Q: What does GGA-PBE give for willemite-II Si3N4 (I-43d) (+0.5% biaxial strain in the (111) plane) (remark: doubtful)?
A: The harmonic mean of the directional hole effective masses is 1.329 m0.

Q: What does mBJ give for monoclinic ordered Ge0.5Si0.5SSe (C2) (-0.5% [001] uniaxial strain) (remark: doubtful)?
A: The harmonic mean of the directional hole effective masses is 0.826 m0.

Task: estimate the PW91 result for rhombohedral Li2NbSbO6 (R3) (remark: doubtful).
Answer: harmonic mean of the directional hole effective masses 2.677 m0

Task: estimate the GGA-PBE result for orthorhombic perovskite BaPbO3 (-0.5% [100] uniaxial strain) (remark: doubtful: the gap is so narrow that the bands may be inverted).
Answer: harmonic mean of the directional hole effective masses 1.713 m0